Computed values

Task: estimate the r²SCAN+rVV10 result for CsKBe2V2O8 in P-3m1.
Answer: bulk elastic modulus 48 GPa

Q: What does r²SCAN give for PuCm2O5 in R-3m?
A: The bulk elastic modulus is 156 GPa.

Task: estimate the r²SCAN result for Li2NiZrO4 in I-4m2.
Answer: bulk elastic modulus 141 GPa

Task: estimate the r²SCAN result for KInO2 in R-3m.
Answer: bulk elastic modulus 101 GPa

Q: What does r²SCAN give for CdP4 in P21/c?
A: The bulk elastic modulus is 64 GPa.

Task: estimate the r²SCAN result for TiTc2Al in Fm-3m.
Answer: bulk elastic modulus 209 GPa

Q: What does r²SCAN give for LuPt2Si in Pnma?
A: The bulk elastic modulus is 170 GPa.

Task: estimate the GGA-PBE result for Nd3Pt4Al4 in Immm.
Answer: bulk elastic modulus 111 GPa

Q: What does r²SCAN+rVV10 give for LiMo2S4F in R-3m?
A: The bulk elastic modulus is 52 GPa.

Q: What does r²SCAN give for Mg2ZnWO6 in R3?
A: The bulk elastic modulus is 166 GPa.

Q: What does r²SCAN+rVV10 give for Tl2Bi2SnS6 in P-31m?
A: The bulk elastic modulus is 40 GPa.

Task: estimate the GGA-PBE result for TmMg3 in R-3m.
Answer: bulk elastic modulus 41 GPa

Task: estimate the r²SCAN result for KRhIrSb2 in P4/nmm.
Answer: bulk elastic modulus 44 GPa

Q: What does r²SCAN+rVV10 give for TlAgTe in P6_3/mmc?
A: The bulk elastic modulus is 36 GPa.

Q: What does r²SCAN give for LiAlH4 in I-4?
A: The bulk elastic modulus is 4 GPa.

Task: estimate the r²SCAN result for LuBeSi in P63/mmc.
Answer: bulk elastic modulus 103 GPa

Q: What does r²SCAN give for Na2Cd(CO3)2 in R-3?
A: The bulk elastic modulus is 68 GPa.

Q: What does r²SCAN give for double perovskite Ca3WO6?
A: The bulk elastic modulus is 132 GPa.

Task: estimate the r²SCAN result for LiTlCl2 in Cmcm.
Answer: bulk elastic modulus 24 GPa

Q: What does r²SCAN give for Rb2Hg3F9 in P-3m1?
A: The bulk elastic modulus is 65 GPa.

Q: What does r²SCAN+rVV10 give for MnCoP8 in C2?
A: The bulk elastic modulus is 145 GPa.

Task: estimate the r²SCAN+U result for LiMnCrO4 in Imma.
Answer: bulk elastic modulus 141 GPa

Q: What does r²SCAN+rVV10 give for YRhTe in F-43m?
A: The bulk elastic modulus is 110 GPa.

Task: estimate the r²SCAN result for NaBF4 in P2_1/m.
Answer: bulk elastic modulus 26 GPa